Simulation summary

Formula	Case	Functional	Remark	r(Cl-Si) [angstrom]	Height relative to the topmost heavy atom of the surface before adsorption [angstrom]
amorphous HfO2 surface at a coverage of 6.7 F atoms per nm²	Cl atom (bonded to Si; one of 3 alike) of intact adsorbed SiCl4, surface concentration Γ = 0.84 nm⁻²	r²SCAN+rVV10	one small patch, and a learned potential made the glass; the surface is metastable, as it has a lower form; at best metastable, as a reacted form is lower	2.01	2.0